First-principles data

- dissociation of adsorbed cyclo[CH(SiI₃)CHCHCHCH] into adsorbed Cp and SiI₃ on the Si-terminated C49-TiSi₂(021) surface (lattice parameters a < c < b): optB88-vdW//rev-vdW-DF2 (remark: not checked against measurements; the surface itself rearranges; an adsorbate has partly split) reaction energy at infinite separation of the adsorbed species -0.58 eV
- HfO2 in Pca21, Si on Hf's site next to a vacancy of O, charge -1, spin 1/2, on the O site with 3 Hf at a mean 2.10 Å, about C1 symmetry, nucleus: Hf with 7 O at 2.07 to 2.26 Å, 3.15 Å from the atom with the most spin: r2SCAN on HSE06 geometries (remark: the electron may be partly the host's own) local spin population from Voronoi analysis 0.049 electrons
- pristine Ir(111), C atom (in C4H12N2Si; bonded to 3 H and N; one of 4 alike) of reacted SiH2(NMe2)2 (split into C4H12N2Si (on Ir) and 2 × H (on Ir)), adsorption density 0.98 nm⁻²: r2SCAN ΔSCF on r2SCAN+rVV10 geometries (remark: its lab check passed, but had no case like this; other products may be lower; the hole is probably overscreened in this small cell; a charge-transfer final state, so the main line may lie higher) C 1s BE (vs. EF, one-point calibration to experiment) 285.70 eV
- unpassivated surface of amorphous Al₂O₃, etch step CCl4(g) → CCl3 (near the surface, with no covalent bond to it) + Cl (on 1 Al), with the surface's Al-O formed, where the CCl3 is held as a cation (CCl4 breaking its C-Cl bond), in-plane cell area of 1.11 nm²: r2SCAN+rVV10 (remark: one patch of a glass that a learned potential made; so low a frequency is only rough) lower bound on the imaginary frequency of the transition state 110 cm-1
- the aqueous cleavage of the Si-O bond of Si(OH)2F-OSi(OH)3 (a cluster model of SiO2) by H3PO4, no further explicit waters, etchant at 1 mol/L, an alternative to the lowest path found, associative path: LC-ωPBE-D3(BJ)/SMD//B3LYP-D4 (remark: this method missed its lab check) overall free-energy barrier ΔG‡ (25 °C, largest climb from the reactants or any earlier minimum) 63.1 kJ/mol
- reaction Ru(dmpd)2* → Ru(dmpd)* + dmpd* on Ru(10-15) precovered with 1.2 dmpd per nm², 1.69 nm² cell, dmpd: 2,4-dimethylpentadienyl: RPBE//rev-vdW-DF2 (remark: a lower path may have been missed; the saddle is mainly another motion than the bond's breaking; DFT didn't follow the whole path) transition-state energy relative to the gas-phase reactant 1.11 eV
- wolfram in No. 229, Co on W's site at the ⟨100⟩ edge dislocation, Burgers vector b = ⟨100⟩, ξ = ⟨011⟩, glide on (011), linear defect density of 1 per 8.9 Å: GGA-PBEsol bulk value of the shortest Co bond length 2.71 Å, Löwdin charge of Co in the bulk 0.50 e, Hirshfeld moment on the Co atom in the bulk crystal 1.41 Bohr magnetons
- antipolar orthorhombic (Pbca) Hf₀.₅Zr₀.₅O₂ co-doped with 6.25 cat.% Y and 6.25 cat.% Ta, coherent with the (001) plane of the polar phase at +2% biaxial strain, in its own most stable orientation, one SQS supercell (Hf₁₄Zr₁₄Y₂Ta₂O₆₄): LDA (remark: not checked against measurements) energy difference from the polar Pca2_1 film, E − E_film(Pca2_1) -23.2 meV per formula unit
- [Ag(C₃H₃O₄)(H₂O)₂](aq), distorted T-shaped, singlet, ligand bound by 1 carboxyl O, protonated at carboxyl O; ligand, in any protonation state: malonate: B3LYP-D4/C-PCM with no outer waters harmonic wavenumber of the highest-frequency mode 3842 cm-1
- α-quartz GeO2 in P3121, Mg on Ge's site, net spin 1 μB at charge +1 and 0 μB at charge 0: HSE (remark: it has rearranged away from the named sites; the same atoms are lower as another defect; such values missed their lab check) ΔE_rel at q = +1, initial geometry q = 0 1.10 eV, dimensionless Huang–Rhys coupling constant S for the defect relaxing in charge state +1 from its charge 0 geometry 30, energy of the effective phonon mode at charge +1, 1D configuration coordinate for the +1/0 transition 30 meV, ΔE_rel at q = 0, initial geometry q = +1 1.46 eV, dimensionless Huang–Rhys coupling constant S for the defect relaxing in charge state 0 from its charge +1 geometry 38, energy of the effective phonon mode at charge 0, 1D configuration coordinate for the +1/0 transition 34 meV
- bare Rh(111), Ga atom (in ClGa; bonded to Cl, and to 3 Rh of the surface) of reacted GaCl3 (split into ClGa (on Rh) and 2 × Cl (on Rh)), coverage 1.01 per nm²: RPBE ΔSCF on r2SCAN+rVV10 geometries (remark: its lab check passed, but had no case like this; its calibration, in a metal, may not carry over; other products may be lower) Ga 2p3/2 BE (vs. EF, one-point calibration to experiment) 1116.41 eV
- a-GaZnO (Ga:Zn = 2:1), O atom (bonded to 2 Ga and 1 Zn at 1.88 to 1.90 Å), defect-free, melt-quenched sample 5: r²SCAN (remark: such values missed their lab check; a learned potential made the glass) ¹⁷O quadrupole coupling C_Q (eQV_zz/h) 5.18 MHz, electric field gradient asymmetry parameter 0.60
- gaseous CoCp(CO)(thf), name: carbonyl(cyclopentadienyl)(tetrahydrofuran)cobalt: binary-encounter-Bethe (BEB) theory on Hartree-Fock orbitals with an ωB97M-V threshold (remark: not checked against measurements; its ionization threshold is unsure; a ground state's spin is unsure) rate coefficient for ionization by electron impact (Maxwell–Boltzmann distribution, k_BT_e = 2 eV) 1.4e-15 m³/s, rate coefficient for ionization by electron impact (Maxwell–Boltzmann distribution, k_BT_e = 3 eV) 7.4e-15 m³/s, rate coefficient for ionization by electron impact (Maxwell–Boltzmann distribution, k_BT_e = 5 eV) 3.7e-14 m³/s, rate coefficient for ionization by electron impact (Maxwell–Boltzmann distribution, k_BT_e = 10 eV) 1.7e-13 m³/s
- amorphous Ga-Zn oxide (Ga:Zn = 5:1), Ga atom (bonded to 4 O; 2.98 Å from the defect) at interstitial H (charge -1; as H on metal; nearest metals Ga at 1.7 Å, Ga at 1.8 Å, Ga at 2.8 Å, Ga at 3.0 Å and Ga at 3.6 Å): r²SCAN (remark: not checked against measurements; a learned potential made the glass; usually not the lowest form at this charge; includes a lasting rearrangement of the glass; without the cell's charged background, about 0.2 eV higher per unit of positive charge; with the core hole its sign may differ) initial-state Ga 1s binding energy relative to the average for gallium in the defect-free film -0.24 eV, defect-induced initial-state shift in the Ga 1s binding energy of the same atom -0.06 eV
- reaction SiH3N(CH3)2* → N(CH3)2* + SiH3* on Ni/Si-terminated NiSi(111) precovered with 3.5 N(CH3)2 per nm², A = 1.16 nm²: rev-vdW-DF2 (remark: this method missed its lab check on clean surfaces' barriers; the barrier may be far too high, as the path may not begin at the reactant's lowest pose; the layer rearranges into a higher form than its reference, and a lower one may exist; getting through the layer probably has a higher barrier) transition-state energy relative to the gas-phase reactant 0.38 eV
- tungsten hemicarbide in No. 162, migration of the O interstitial, slowest direction, parallel to [001]: r2SCAN+rVV10 + harmonic transition-state theory on rescaled r2SCAN geometries and vibrations (remark: not checked against measurements; most of the impurity would be trapped at vacancies, so a measured diffusivity would be lower) log10 of the diffusion coefficient in m²/s at 100 °C -34.0, log10 of the diffusion coefficient in m²/s at 400 °C -21.8, log10 of the diffusion coefficient in m²/s at 800 °C -16.1, apparent activation energy of the diffusion coefficient at 400 °C 2.03 eV, common logarithm of the diffusion frequency factor D₀ in m²/s at 400 °C -6.6